Relaxed structures from a DFT study of the reaction O-Ta(NtBu)(NEt2)2* + H2O → O-Ta(NtBu)(NEt2)(OH)* + HNEt2 (co-reactant's ligand exchange; following O-H* + Ta(NtBu)(NEt2)3 → O-Ta(NtBu)(NEt2)2* + HNEt2; the grafted Ta is bonded to one O and two OH of the surface) on hydroxylated α-Al2O3(0001), with 15.3 bridging OH per nm²

They can include metastable forms, forms that only their symmetry keeps from distorting, and reference structures, such as a clean host or a free molecule. Many lattices were held, and may come from another functional. Learned potentials proposed many of the starting structures, and made any amorphous part.

A slab (49 Al, 8 C, 40 H, 2 N, 85 O and 1 Ta atoms), relaxed in r2SCAN+rVV10 with the first 35 atoms held:
185
Lattice="12.5758 0 0 -6.2879 10.891 0 0 0 27.5" pbc="T T F"
Al 0.001 0 6
Al 8.085 1.556 6
Al 3.594 3.112 6
Al -0.897 4.668 6
Al 7.187 6.224 6
Al 2.696 7.78 6
Al -1.796 9.335 6
O 11.002 0.59 6.137
O 1.299 1.069 6.137
O 3.871 1.453 6.137
O 6.511 2.146 6.137
O 9.383 2.625 6.137
O -0.621 3.009 6.137
O 2.019 3.702 6.137
O 4.892 4.181 6.137
O 7.464 4.565 6.137
O -2.472 5.258 6.137
O 0.401 5.737 6.137
O 2.972 6.121 6.137
O 5.612 6.814 6.137
O -4.091 7.293 6.137
O -1.519 7.677 6.137
O 1.121 8.369 6.137
O 3.994 8.848 6.137
O 6.565 9.233 6.137
O -3.37 9.925 6.137
O -0.498 10.404 6.137
O 2.074 10.788 6.137
Al 5.39 1.038 7.002
Al 0.899 2.594 7.002
Al 8.984 4.149 7.002
Al 4.492 5.705 7.002
Al 0.001 7.261 7.002
Al -4.49 8.817 7.002
Al 3.594 10.373 7.002
Al 2.694 0.518 7.279
Al 10.781 2.075 7.281
Al 6.291 3.631 7.278
Al 1.795 5.187 7.276
Al -2.695 6.742 7.279
Al 5.392 8.299 7.281
Al 0.9 9.857 7.279
O 4.279 0.067 8.282
O 6.788 0.558 8.281
O 9.601 0.932 8.277
O -0.213 1.622 8.283
O 2.298 2.112 8.269
O 5.11 2.486 8.278
O 7.87 3.176 8.28
O 10.382 3.668 8.278
O 0.613 4.048 8.278
O 3.379 4.736 8.274
O 5.888 5.226 8.275
O 8.7 5.597 8.276
O -1.116 6.294 8.278
O 1.397 6.789 8.275
O 4.206 7.154 8.277
O 6.97 7.846 8.276
O -3.093 8.338 8.276
O -0.285 8.715 8.282
O 2.478 9.403 8.282
O 4.992 9.896 8.28
O -4.773 10.265 8.277
Al 3.596 3.107 9.133
Al 7.187 6.223 9.146
Al 2.696 7.783 9.146
Al 8.091 1.556 9.152
Al -0.906 4.667 9.16
Al -1.805 9.336 9.15
Al -6.281 10.888 9.162
Al 5.391 1.034 9.613
Al 0.894 2.579 9.604
Al 8.983 4.149 9.614
Al 4.495 5.709 9.602
Al -0.011 7.279 9.594
Al -4.497 8.82 9.611
Al 3.606 10.378 9.612
O 2.213 3.593 10.426
O 0.207 5.659 10.448
O 2.951 6.34 10.449
O 8.293 7.179 10.448
O 8.371 0.129 10.457
O 11.192 0.487 10.471
O 1.118 0.956 10.461
O 3.866 1.67 10.46
O 6.698 2.031 10.468
O 9.204 2.524 10.471
O -0.596 3.245 10.477
O 4.699 4.074 10.461
O 7.455 4.785 10.456
O -2.279 5.135 10.466
O 5.796 6.704 10.456
O -1.524 7.899 10.468
O 1.304 8.253 10.482
O 3.816 8.736 10.457
O 6.566 9.457 10.469
O -3.182 9.814 10.462
O -0.674 10.289 10.476
Al 1.775 5.17 11.268
Al 2.698 0.512 11.421
Al 10.797 2.089 11.403
Al 6.289 3.627 11.39
Al -2.722 6.717 11.37
Al 5.402 8.297 11.427
Al 0.924 9.865 11.369
Al 12.56 0.02 11.734
Al 8.071 1.585 11.724
Al 3.577 3.109 11.688
Al 7.147 6.24 11.708
Al 2.734 7.812 11.714
Al -1.817 9.34 11.71
Al -0.853 4.698 11.761
O 2.426 2.028 12.548
O 4.231 7.342 12.543
O 6.944 0.43 12.606
O 9.61 1.123 12.578
O -0.404 1.551 12.627
H 0.361 2.154 12.642
O 5.104 2.663 12.555
O 7.652 3.101 12.626
O -1.988 3.567 12.623
O 0.712 4.405 12.624
O 3.181 4.689 12.579
O 6.003 5.116 12.581
H 3.974 5.266 12.593
O 8.671 5.748 12.555
O -1.398 6.206 12.607
O 6.785 7.767 12.612
O -2.972 8.223 12.571
H 7.544 8.376 12.629
O -0.265 8.818 12.613
O 2.274 9.333 12.597
O 5.13 9.791 12.593
O -4.763 10.445 12.581
O -2.208 10.849 12.627
H 4.807 0.603 12.673
H 8.391 3.735 12.662
O 1.621 6.737 12.727
H 3.037 9.938 12.654
H -0.809 6.953 12.752
H 0.835 7.31 12.798
H 7.361 0.156 13.429
H 6.343 4.861 13.444
H 9.768 1.395 13.483
H 2.472 2.074 13.514
H 5.252 2.839 13.485
H -1.603 3.307 13.466
H 8.834 5.988 13.469
H 4.143 7.044 13.479
H -2.731 8.001 13.473
H -0.173 9.224 13.481
H 5.396 9.477 13.461
H -4.586 10.709 13.485
Ta 1.683 5.106 14.262
H -2.153 5.294 14.598
H 6.023 6.748 14.694
O 2.242 3.365 14.986
H 4.614 4.612 14.954
N 3.321 6.235 14.979
H -1.261 7.668 14.966
H 2.189 7.967 15.124
N 0.352 5.587 15.361
H 3.889 8.23 15.422
C 4.449 5.506 15.568
C 3.06 7.526 15.619
C -2.012 5.128 15.667
C 5.75 6.302 15.656
H 1.85 3.097 15.821
H -1.846 4.057 15.831
H 6.566 5.645 15.98
C -1.074 7.428 16.018
H -2.916 5.417 16.216
C -0.793 5.925 16.155
H 5.682 7.11 16.39
H -0.207 8.007 16.35
H 4.205 5.12 16.574
H -1.945 7.729 16.609
C 2.82 7.46 17.123
H 2.05 6.716 17.338
H 2.488 8.43 17.509
C -0.546 5.583 17.63
H -0.275 4.529 17.73
H 3.724 7.179 17.67
H 0.261 6.187 18.048
H -1.449 5.764 18.222

A slab (49 Al, 8 C, 40 H, 2 N, 85 O and 1 Ta atoms), relaxed in r2SCAN+rVV10 with the first 35 atoms held:
185
Lattice="12.5758 0 0 -6.2879 10.891 0 0 0 27.5" pbc="T T F"
Al 0.001 0 6
Al 8.085 1.556 6
Al 3.594 3.112 6
Al -0.897 4.668 6
Al 7.187 6.224 6
Al 2.696 7.78 6
Al -1.796 9.335 6
O 11.002 0.59 6.137
O 1.299 1.069 6.137
O 3.871 1.453 6.137
O 6.511 2.146 6.137
O 9.383 2.625 6.137
O -0.621 3.009 6.137
O 2.019 3.702 6.137
O 4.892 4.181 6.137
O 7.464 4.565 6.137
O -2.472 5.258 6.137
O 0.401 5.737 6.137
O 2.972 6.121 6.137
O 5.612 6.814 6.137
O -4.091 7.293 6.137
O -1.519 7.677 6.137
O 1.121 8.369 6.137
O 3.994 8.848 6.137
O 6.565 9.233 6.137
O -3.37 9.925 6.137
O -0.498 10.404 6.137
O 2.074 10.788 6.137
Al 5.39 1.038 7.002
Al 0.899 2.594 7.002
Al 8.984 4.149 7.002
Al 4.492 5.705 7.002
Al 0.001 7.261 7.002
Al -4.49 8.817 7.002
Al 3.594 10.373 7.002
Al 2.695 0.518 7.278
Al 10.781 2.075 7.279
Al 6.29 3.631 7.279
Al 1.796 5.187 7.279
Al -2.694 6.742 7.28
Al 5.391 8.299 7.28
Al 0.899 9.855 7.278
O 4.276 0.068 8.276
O 6.788 0.561 8.276
O 9.599 0.932 8.278
O -0.216 1.622 8.277
O 2.295 2.117 8.277
O 5.108 2.492 8.279
O 7.87 3.178 8.28
O 10.382 3.67 8.278
O 0.616 4.044 8.279
O 3.379 4.734 8.279
O 5.888 5.224 8.282
O 8.701 5.598 8.28
O -1.113 6.289 8.281
O 1.398 6.781 8.277
O 4.208 7.154 8.28
O 6.97 7.843 8.28
O -3.094 8.337 8.276
O -0.284 8.712 8.274
O 2.482 9.403 8.276
O 4.992 9.893 8.277
O -4.775 10.265 8.276
Al 0.002 -0.001 9.148
Al 3.593 3.112 9.142
Al 2.694 7.78 9.145
Al -1.797 9.335 9.147
Al 8.088 1.555 9.15
Al -0.899 4.664 9.157
Al 7.189 6.22 9.154
Al 5.39 1.04 9.605
Al 0.898 2.594 9.609
Al 8.984 4.148 9.611
Al 4.489 5.708 9.611
Al -0.004 7.266 9.605
Al -4.494 8.812 9.608
Al 3.593 10.371 9.607
O 3.863 1.678 10.446
O 1.309 8.269 10.444
O 8.363 0.123 10.461
O 11.185 0.472 10.465
O 1.109 0.955 10.452
O 6.7 2.036 10.461
O 9.202 2.521 10.468
O -0.616 3.227 10.464
O 2.209 3.611 10.465
O 4.693 4.084 10.485
O 7.461 4.785 10.464
O -2.284 5.136 10.47
O 0.208 5.631 10.461
O 2.97 6.334 10.468
O 5.798 6.695 10.469
O 8.299 7.181 10.464
O -1.52 7.903 10.457
O 3.81 8.736 10.46
O 6.562 9.448 10.462
O -3.188 9.81 10.459
O -0.685 10.302 10.457
Al 2.691 0.51 11.386
Al 10.788 2.069 11.391
Al 6.293 3.63 11.387
Al 1.772 5.203 11.374
Al -2.689 6.734 11.383
Al 5.392 8.284 11.394
Al 0.899 9.854 11.379
Al 8.07 1.576 11.716
Al 3.577 3.114 11.696
Al -0.901 4.678 11.736
Al 7.166 6.237 11.725
Al 2.681 7.809 11.706
Al -1.821 9.352 11.71
Al 6.265 10.888 11.713
O 2.415 2.004 12.536
O 5.117 2.648 12.532
O 1.537 6.698 12.548
O 6.944 0.447 12.609
H 4.812 0.61 12.605
O 9.608 1.103 12.575
O -0.406 1.523 12.616
H 0.371 2.104 12.558
O 7.664 3.095 12.629
O -2.001 3.535 12.627
O 0.642 4.257 12.617
O 6.037 5.103 12.616
O 8.709 5.761 12.567
O -1.317 6.216 12.607
H -0.561 6.83 12.624
O 4.208 7.305 12.564
O 6.765 7.758 12.628
O -2.942 8.219 12.602
O -0.28 8.891 12.565
O 2.273 9.324 12.618
O 5.138 9.765 12.605
O -4.768 10.429 12.566
O -2.222 10.877 12.606
H 8.411 3.719 12.652
O 3.115 4.589 12.742
H 7.519 8.374 12.651
H 3.026 9.941 12.65
H 3.845 5.237 12.827
H 7.361 0.157 13.426
H -1.541 3.291 13.442
H 6.443 4.807 13.437
H -2.54 7.931 13.427
H 5.526 9.484 13.438
H 9.757 1.421 13.467
H 2.605 1.918 13.494
H 5.326 2.781 13.456
H 8.874 6.031 13.472
H 1.774 6.613 13.484
H 4.344 7.55 13.481
H -0.14 9.209 13.458
H -4.592 10.705 13.467
Ta 1.367 4.191 14.416
H 4.677 1.15 14.706
H 9.823 4.499 14.699
H 4.205 3.714 14.965
O 2.147 5.837 15.119
N 2.444 2.632 15.198
N -0.123 4.066 15.392
H -2.003 5.957 15.355
H 0.825 1.368 15.467
H 2.386 0.57 15.633
C 4.759 1.73 15.63
H 10.545 2.214 15.558
C 3.816 2.933 15.631
C -2.388 4.967 15.616
H 5.796 2.066 15.741
C 1.831 1.492 15.88
H 1.706 6.236 15.874
C -1.272 4.125 16.253
H 9.352 5.077 16.316
H 4.546 1.053 16.462
C 10.784 2.704 16.507
H 3.82 3.383 16.637
H -1.036 2.101 17.015
H 9.88 2.724 17.124
C 1.751 1.626 17.396
H -0.531 5.804 17.408
C -0.867 4.777 17.582
H 1.228 2.547 17.664
H 1.209 0.779 17.828
H 2.743 1.652 17.855
H -0.052 4.223 18.054
H -1.713 4.81 18.277

A free molecule (4 C, 11 H and 1 N atoms), relaxed in r2SCAN+rVV10:
16
pbc="F F F"
C 1.054 -1.312 1.673
C 0.281 -0.222 0.957
N -0.026 -0.627 -0.409
C -0.959 0.259 -1.095
C -0.314 1.577 -1.494
H 1.974 -1.548 1.132
H 0.46 -2.229 1.748
H 1.317 -1.003 2.687
H 0.882 0.692 0.924
H -0.635 0.026 1.528
H -1.303 -0.26 -1.995
H -1.856 0.467 -0.48
H 0.572 1.396 -2.106
H -1.017 2.188 -2.065
H -0.011 2.159 -0.62
H -0.418 -1.563 -0.386
